When a free-standing (110) slab of tetragonal (P42/nmc) Hf0.5Zr0.5O2 with 6 cation layers (2 H2O adsorbed on each side of the slab per 26 Å² cell, Hf and Zr on alternating planes, indexed to a 3.6 × 3.6 × 5.2 Å bulk cell) is calculated with r2SCAN on r2SCAN+rVV10 geometries (remark: the same calculation in r2SCAN+rVV10 missed its lab check; it may have no barrier to the lower form; only metastable), the surface energy (mean of both faces, relative to the crystal and free H2O at 0 K) is -0.27 J/m2 and the energy change from the bare film (per H2O taken up, negative if favorable) is -1.793 eV.
We ran one-shot HSE06 on r2SCAN+rVV10 orbitals and geometries on a free-standing (112) slab of tetragonal (P42/nmc) HfO2 with 8 cation layers (Miller indices referred to a 3.6 × 3.6 × 5.2 Å cell, under -1.5% biaxial strain, clean surfaces) (remark: not checked against measurements; it may have no barrier to the lower form; only metastable) and found that its surface energy (mean of both faces, relative to the equally strained crystal) is 1.60 J/m2 and its energy relative to the bulk monoclinic (P21/c) phase without strain is 612.4 meV per cation.
When a substrate-free ZrO2 film 6 cation layers thick, cut parallel to the (001) plane of the monoclinic P21/c crystal (2 O removed per 27 Å² of each surface, with 2 F added in place of each) is calculated with LDA on r2SCAN+rVV10 geometries (remark: not checked against measurements), the surface energy (mean of both faces, relative to the crystal and free HF and H2O at 0 K) is -1.04 J/m2, the energy relative to the bulk monoclinic (P21/c) phase and free HF and H2O at 0 K is -289.9 meV per cation, the energy change from the bare film (per O replaced by 2 F, taking up HF and giving off H2O, negative if favorable) is -2.411 eV and the magnitude of the difference between its faces' vacuum levels is 0.00 eV.
When a (110)-oriented surface of cobalt monosilicide (space group P213) (outer planes as cut: Co/CoSi/Si/Si at depths of 0.0/0.7/1.2/1.6 Å) is calculated with r2SCAN+rVV10//rev-vdW-DF2 (remark: not checked against measurements), the surface energy is 2.86 J/m2.
We ran r2SCAN+rVV10 on a free-standing (0001) film of 12 cation layers cut from layered hexagonal (P63/mmc) AlN (indices based on a 3.3 × 3.3 × 4.1 Å unit cell, bare surfaces) (remark: not checked against measurements) and found that its surface energy (mean of both faces) is 1.18 J/m2, its energy relative to the bulk wurtzite (P63mc) phase is 326.5 meV per cation, its energy of the crystal that it was cut from relative to the bulk wurtzite (P63mc) phase is 211.8 meV per cation and its magnitude of the difference between its faces' vacuum levels is 0.00 eV.
When a free-standing (101)-cut membrane of rutile-structured SnO2 (P42/mnm) comprising 6 cationic layers (pristine surfaces, ε_biaxial = -2%) is calculated with one-shot HSE06 on r2SCAN+rVV10 orbitals and geometries (remark: not checked against measurements), the surface energy (mean of both faces, relative to the equally strained crystal) is 1.58 J/m2, the energy relative to the bulk rutile (P42/mnm) phase without strain is 461.5 meV per cation and the energy of the equally strained crystal that it was cut from relative to the bulk rutile (P42/mnm) phase without strain is 31.5 meV per cation.
When the (102) surface of NiSi (space group Pnma) (outer planes as cut: Si/Si/Ni/Si at depths of 0.0/0.1/0.3/0.4 Å, axes: 5.2 × 3.4 × 5.6 Å) is calculated with RPBE//rev-vdW-DF2 (remark: not checked against measurements), the surface energy (at mid-range chemical potentials) is 2.00 J/m2.
We ran r2SCAN+rVV10//rev-vdW-DF2 on the (213) surface of MoSi2 (space group I4/mmm) (axes: 3.2 × 3.2 × 7.9 Å) (remark: not checked against measurements) and found that its surface energy is 2.82 J/m2.
We ran optB88-vdW//rev-vdW-DF2 on the (101) surface of ZrAl3 (space group I4/mmm) (outer planes as cut: Al/Zr/Al/Zr at depths of 0.0/0.5/1.0/1.4 Å, axes: 4.0 × 4.0 × 17.3 Å) (remark: not checked against measurements) and found that its surface energy (at mid-range chemical potentials) is 1.90 J/m2.
When an unsupported 4-cation-layer slab model of the brookite TiO2 (001) surface (indices based on a 9.2 × 5.4 × 5.1 Å unit cell, bare surfaces) is calculated with r2SCAN+rVV10 (remark: not checked against measurements), the surface energy (mean of both faces) is 1.40 J/m2 and the magnitude of the difference between its faces' vacuum levels is 0.00 eV.